DFT results

Ga2NAs (P-4m2) (+2.25% shear strain between [100] and [001]) was studied in HSE06, where its calculated energy gap equals 0.00 eV.

Ti₂TaWCo₈ (R3m, #160) (ε_biax = -1% in the (0001) plane) was studied in PBE, where its DOS near E_F (about ±0.4 eV) equals 1.505 states/eV per atom, its DOS spin polarization near E_F equals -8.53 %, its largest local spin magnetic moment μ_spin equals 0.312 Bohr magnetons, its energy relative to the unstrained structure equals 3.801 meV/atom and its ⟨σ_∥⟩ (tension positive) equals -4.772 GPa.

Within PBE, La2FeAlO6 (R-3) is found to have a calculated energy gap of 0.39 eV.

maricite sodium manganese orthophosphate was studied in r2SCAN+rVV10 (remark: not the ground state), where its largest local spin magnetic moment μ_spin equals 4.182 Bohr magnetons.

VZr (Pm3̄m, #221) (under uniaxial strain of +2.4% in the [001] direction) was studied in PBEsol+SOC, where its DOS near E_F (about ±0.4 eV) equals 1.319 states/eV per atom and its largest local spin magnetic moment μ_spin equals 1.783 Bohr magnetons.

HfZrN (Pm, #6) (ε_biax = -0.75% in the (001) plane) was studied in r2SCAN, where its DOS near E_F (about ±0.4 eV) equals 0.418 states/eV per atom, its energy relative to the unstrained structure equals 0.673 meV/atom and its ⟨σ_∥⟩ (tension positive) equals -2.529 GPa.

Within PBE, a 2D sheet of NbWS₂Se₂ (in-plane ε_xx = ε_yy = +1.5%) is found to have a DOS near E_F (about ±0.2 eV) of 0.549 states/eV per atom.

A 2D sheet of SnPtS₂Se₂ (in-plane ε_xx = ε_yy = -1.2%) was studied in PBE, where its average nearest-neighbor distance equals 2.481 angstrom, its thickness t measured between outermost atomic centres equals 2.956 angstrom, its shortest Se–neighbor distance in the first coordination shell equals 2.508 angstrom and its first-shell Se bond distance (max.) equals 2.703 angstrom.